crystal	space group	system	functional	lowest energy found relative to the nearest pair (charge -1, 4.54 Å apart) [eV]
monoclinic HfO2	P2_1/c, #14	defect pair of an Al-for-Hf substitution and a Zr-for-Hf substitution	r²SCAN	0.03